Calculated properties

We ran HSE06 on substitutional W on the Ti site (W(Ti)) in TiMo2Si2C5 (R3m, #160) (1/4 substitution) and found that its mean density of states in a window of roughly ±0.4 eV centred on E_F is 0.258 states/eV per atom.